With r2SCAN+rVV10, we obtain for the etch step (*O)Si(OH)3 + H2O(g) + H2O(g) → *OH + H2O(g) + Si(OH)4(g) (H2O breaking the last Si-O back bond, with a second H2O as the proton's relay; once the site has reacted with 2 H2O) on amorphous SiO2 with 1.4 free OH per nm² (at the Si that starts bonded to O at 1.62, O at 1.62, O at 1.63 and O at 1.64 Å, whose 1.64 Å bond breaks, 1.45 nm² cell) (remark: not checked against measurements; one patch of a glass that a learned potential made; one site of one small amorphous model; the surface is metastable, as it has a lower form) a simultaneous adsorption energy of both reactant molecules (below zero when bound) of -1.33 eV, an energy of reaction for infinitely separated reactants and products of 0.95 eV, an energy of reaction from infinitely separated reactants to surface-bound products prior to desorption of -0.93 eV and an E(both gaseous products desorbed) − E(both adsorbed) of 1.88 eV.
With r2SCAN+rVV10, we obtain for the etch step (*O)SiF3 + HF(g) + HF(g) → *OH + HF(g) + SiF4(g) (HF breaking the last Si-O back bond, with a second HF as the proton's relay; once the site has reacted with 2 HF; the site also has a dative bond to *NH2) on amorphous Si2N2O surface bearing 1.7 NH2 groups, 3.4 OH groups and 3.4 NH groups per square nanometer (at the Si that starts bonded to F at 1.64, F at 1.64, F at 1.67, N at 1.75 and O at 1.77 Å, whose 1.77 Å bond breaks, 1.18 nm² cell) (remark: not checked against measurements; a proton is already shared or passed in the adsorbed state; one patch of a glass that a learned potential made; one site of one small amorphous model; other bonds change too; the reference surface relaxed to a lower form; the surface is metastable, as it has a lower form) a simultaneous adsorption energy of both reactant molecules (below zero when bound) of -1.47 eV.
With r2SCAN+rVV10, we obtain for the etch step (*N)2(*NH)Si(NH2) + HF(g) + H2O(g) → (*N)2SiF(NH2)···*NH2 + H2O(g) (HF adding across the Si-N back bond (to *NH), with H2O as the proton's relay) on amorphous Si3N4 with 4.3 NH2 and 4.3 NH per nm² (at the Si that starts bonded to N at 1.71, N at 1.71, N at 1.81 and N at 1.85 Å, 1.16 nm² cell) (remark: not checked against measurements; one patch of a glass that a learned potential made; one site of one small amorphous model; the surface is metastable, as it has a lower form) a simultaneous adsorption energy of both reactant molecules (below zero when bound) of -1.74 eV.
With r2SCAN+rVV10, we obtain for the etch step (*Ge)2(*GeH)Ge(OH) + HF(g) + HF(g) → (*Ge)2GeF(OH) + *GeH2 + HF(g) (HF breaking the Ge-Ge dimer bond, with a second HF as the proton's relay) on (OH + H)/Ge(100)-(2×1) (one pair on each dimer, every OH on the same side of the row) (at the Ge that starts bonded to O at 1.80, Ge at 2.44, Ge at 2.45 and Ge at 2.51 Å, whose 2.51 Å bond breaks, 1.28 nm² cell) (remark: not checked against measurements) a simultaneous adsorption energy of both reactant molecules (below zero when bound) of -1.70 eV, an energy of reaction for infinitely separated reactants and products of -0.56 eV, an energy of reaction from infinitely separated reactants to surface-bound products prior to desorption of -1.02 eV and an energy required to desorb the volatile reaction product of 0.46 eV.